First-principles data

Formula; Space group; System; Method; Remark; Defect formation energy [eV]
Cr2CdSe4 spinel; -; neutral cadmium vacancy defect, 28-atom supercell, elemental reference states; LDA; doubtful: it includes the strain energy of another functional's geometry; 1.99
Si4CGe3; Amm2; neutral antisite carbon on the silicon sublattice (next to 4 Ge), 32-atom supercell, elemental reference states; LDA; doubtful: it includes the strain energy of another functional's geometry; 1.60
MoW3S6Se2; Cm; neutral antisite sulfur on the selenium sublattice (next to 3 W), 36-atom supercell, elemental reference states; rev-vdW-DF2; doubtful: it includes the strain energy of another functional's geometry; -0.74
AlGa3In2N6; P3m1; neutral indium vacancy defect (site 1 of 2), 36-atom supercell, elemental reference states; PET-OMat-S (machine-learned potential); -; 5.46
Zn2SnGeO6; R3; neutral Sn vacancy, 40-atom cell, from the pure elements; WC; doubtful: it includes the strain energy of another functional's geometry; 9.24
Al3As2Sb; Imm2; neutral Sb vacancy, 30-atom cell, from the pure elements; MACE-MPA-0 (machine-learned potential); -; 2.76
SnGeSiN4; Cc; neutral Li interstitial, 28-atom cell, from the pure elements; RPBE+D3; doubtful: it includes the strain energy of another functional's geometry; 2.06
Ga2PAs; R3m; neutral Ga vacancy (next to 4 P), 32-atom cell, from the pure elements; r2SCAN; doubtful: it includes the strain energy of another functional's geometry; 4.42
NbTa2TiC4; P2/m; neutral titanium vacancy defect, 32-atom supercell, elemental reference states; PBEsol; -; 5.95
beta-HgS; F-43m; neutral S interstitial, 32-atom cell, Hg-rich; SevenNet-0 (machine-learned potential); -; 1.16
ZnNiCaP2; I-4m2; neutral interstitial hydrogen, 25-atom supercell, elemental reference states; MACE-MPA-0 (machine-learned potential); -; 0.87
ordered Cd0.5Zn0.5Te; P-4m2; neutral zinc vacancy defect, 32-atom supercell, elemental reference states; PBEsol; doubtful; 2.04